Simulation summary

Calculations on Pd3Bi [Pmmn] with BLYP yield a density of states within about 0.2 eV of the Fermi energy of 0.490 states/eV per atom.

Calculations on HfNb$_2$N [P4/nmm] with PBEsol yield a density of states within about 0.2 eV of the Fermi energy of 0.773 states/eV per atom.

Calculations on PtTe5 [P2/m] (+1.12% shear strain between [010] and [100]) with HSE06 yield a density of states within about 0.2 eV of the Fermi energy of 0.114 states/eV per atom, an E$_{strain}$ of 0.415 meV atom⁻¹ and a shear stress component of 0.406 GPa.

With r2SCAN, we obtain for Si$_7$C [Amm2] (on the lattice of Ge7C) a density of states within about 0.2 eV of the Fermi energy of 0.048 states/eV per atom.

Calculations on Ti$_2$HfGa$_5$ [I4mm] with optB88-vdW yield a density of states within about 0.2 eV of the Fermi energy of 0.544 states/eV per atom.

Calculations on Zr$_2$MgIn [Cmmm] with PBEsol yield a density of states within about 0.2 eV of the Fermi energy of 0.781 states/eV per atom, a Fermi velocity averaged over the Fermi surface of 3.454 10⁵ m/s, a Voigt–Reuss–Hill shear modulus of 42.40 GPa, a Young's modulus (Voigt–Reuss–Hill average) of 109.7 GPa, an isotropically averaged Drude plasma energy of 4.154 eV and a ⟨ρλ⟩ (orientational average) of 13.24 10⁻¹⁶ Ω m².

Calculations on Co4Al3Sn [P4/mmm] with r2SCAN yield a density of states within about 0.2 eV of the Fermi energy of 0.452 states/eV per atom, a Voigt–Reuss–Hill shear modulus of 97.74 GPa, a Young's modulus (Voigt–Reuss–Hill average) of 249.9 GPa, a C$_{11}$ of 336.9 GPa, a C$_{12}$ of 97.84 GPa and a C$_{13}$ of 134.9 GPa.

Calculations on CoAuIn [Imma] with rVV10 yield a density of states within about 0.2 eV of the Fermi energy of 0.868 states/eV per atom.

Calculations on BaCuAs2 [Cmcm] (-1% biaxial strain in the (001) plane) with PBEsol yield a density of states within about 0.2 eV of the Fermi energy of 0.334 states/eV per atom, an E$_{strain}$ of 1.806 meV atom⁻¹ and a mean in-plane stress (negative in compression) of -1.306 GPa.

Calculations on IrB$_4$ [R-3m] with HISS+SOC yield a density of states within about 0.2 eV of the Fermi energy of 0.228 states/eV per atom.

Calculations on Sr$_2$PtZn [R3m] with PBEsol yield a density of states within about 0.2 eV of the Fermi energy of 0.589 states/eV per atom and a Fermi velocity averaged over the Fermi surface of 4.842 10⁵ m/s.

Calculations on Ga$_4$AlP$_2$Bi$_3$ [R3m] with PBEsol yield a density of states within about 0.2 eV of the Fermi energy of 0.117 states/eV per atom.

Calculations on ordered Hf$_{0.25}$Zr$_{0.5}$Ti$_{0.25}$N [Cmmm] with optB88-vdW yield a density of states within about 0.2 eV of the Fermi energy of 0.395 states/eV per atom.

Calculations on Ti$_6$AgGe [P-6m2] with LDA (remark: doubtful: the average over energy may be far from the value at the Fermi level itself, and can even change the other way) yield a density of states within about 0.2 eV of the Fermi energy of 1.165 states/eV per atom.

With MGGAC, we obtain for Sr$_2$FeAuP$_2$ [P-6m2] (remark: not the ground state) a density of states within about 0.2 eV of the Fermi energy of 0.617 states/eV per atom, an electron spin polarization in an energy window around E$_F$ of -60.14 % and a maximum site-projected spin moment of 2.966 μB.

With PBEsol+SOC, we obtain for Tl$_2$VF$_6$ [Fm-3m] (remark: doubtful: the average over energy may be far from the value at the Fermi level itself, and can even change the other way) a density of states within about 0.2 eV of the Fermi energy of 0.865 states/eV per atom.